First-principles data

compound & symmetry & case & functional & remark & result \\
\hline
SiC & P6$_3$mc & bismuth occupying the silicon site at a single Shockley fault with (4,2) stacking on the (0001) plane, 6H polytype, Zhdanov notation read towards the Si face, charge state +1 & DFT-r2SCAN & not checked against measurements & segregation energy (on the site nearest the fault plane, negative if bound, from the side of the polar fault on which the guest's energy is lower) 0.082 eV; segregation energy (on the lowest site near the fault, negative if bound, from the side of the polar fault on which the guest's energy is lower) 0.027 eV \\
amorphous ternary oxide containing indium and zinc in a mole ratio of 5 to 1 & - & O atom (bonded to 3 In and 1 Zn; 3.29 Å from the defect) at an O vacancy (charge +2; the missing O was bonded to 4 In; nearest metals In at 2.1 Å, In at 2.2 Å, In at 2.3 Å, In at 2.3 Å and In at 3.4 Å) & DFT-r2SCAN & such values missed their lab check; a learned potential made the glass; includes a lasting rearrangement of the glass; the sign means little, as η is near 1 & quadrupole coupling C_Q of ¹⁷O -0.87 MHz; field-gradient asymmetry η 0.93 \\
cubic diamond (C) & - & substitutional fluorine (FC), defect charge +1, concentration 1e20 cm⁻³, carrier-phonon scattering not included & PBEsol (partly with r2SCAN force constants) + T-matrix and Boltzmann transport & the same calculation in r2SCAN missed its lab check on dopants that give free carriers; from a small supercell, whose images affect the defect strongly & reduction of the lattice thermal conductivity at 300 K 71 %; added thermal resistivity at 300 K 1.0 m K/kW \\
AlCl3 on the fully Si–H terminated Si(110) surface & - & undissociated, 0.80 molecules/nm² & r2SCAN+rVV10 & - & shortest bond from adsorbate Al to surface H 1.89 Å; largest change in Al-Cl bond length on adsorption 0.027 Å \\
non-crystalline InGaZnO$_4$ formed by cooling at 3 kelvin per picosecond & - & O atom (neighbours Ga at 1.81 Å (which has 4 O), Zn at 2.01 Å (4 O), In at 2.13 Å (5 O); 2.88 Å from the defect) at an O vacancy (charge 0; the missing O was bonded to 1 In and 2 Ga; nearest metals Ga at 1.5 Å, Ga at 1.7 Å, In at 2.4 Å, In at 3.2 Å and Ga at 3.6 Å) & r2SCAN with a full core hole & such values missed their lab check; a learned potential made the glass & shift of the onset of the O K-edge absorption (relative to the same atom without the defect) -0.22 eV; shift of the centroid of the O K-edge absorption (relative to the same atom without the defect) 0.01 eV \\
an adatom of Ni on free-standing monolayer 1T-PtSe2 & - & - & dielectric-dependent range-separated hybrid r2SCAN & such values missed their lab check & transition level above valence band (+2/+1) -0.18 eV; transition level below conduction band (+2/+1) 2.66 eV; transition level relative to the vacuum level (+2/+1) -6.62 eV; transition level above valence band (+1/0) 1.12 eV; transition level below conduction band (+1/0) 1.36 eV; transition level relative to the vacuum level (+1/0) -5.33 eV \\
substitutional Mn on the Ru site at the Σ3 (112)[1-10] symmetric tilt grain boundary of CsCl-type RuAl & - & area per solute atom of 0.87 nm² & RPBE & not checked against measurements & segregation energy from a substitutional site in bulk RuAl (negative if bound) (most stable site) -0.27 eV \\
transition state of the gas-phase ligand exchange Pt(MeCp)(CH3)3 + Al(CH3)2Cl → Pt(MeCp)(CH3)2Cl + Al(CH3)3 & - & step 2 of 2 on the singlet surface & ωB97X-D3(BJ) & - & Al-C distance (bond that the reaction forms) 1.98 Å; Al-C Mayer bond order (bond that the reaction forms) 1.05 \\